{"formula": "monoclinic Ga₂Al₂SiO₈", "sg": "C2/m", "xc": "GGA-PBEsol", "ΘD (elastic) [K]": 696.5}